With PET-OMat-S (machine-learned potential), we obtain for trigonal YGa2N3 (yttrium gallium nitride) [P3m1, No. 156] an energy of formation of -0.69 eV per atom.